Calculations on a hydrogen atom occupying an arsenic lattice site in zinc blende GaAs (q = -2, off-site relaxation to a geometry resembling H_i + neighboring vacancy) with DFT-r2SCAN (remark: rough, as an atom is too loosely held to be harmonic) yield a radial force constant for the shortest H–Ga contact (counting Ga atoms neighbouring H or its unrelaxed site) of 7.5 eV/Å², a longitudinal force constant between H and the 2nd nearest of the Ga atoms neighboring it or its starting site of 1.6 eV/Å², a H–Ga bond-stretching force constant (3rd to 4th closest Ga atoms among the neighbours of H and of its original site) of 0.2 eV/Å² and a longitudinal force constant between H and each of the 2 nearest As atoms neighboring it or its starting site of 0.8 eV/Å².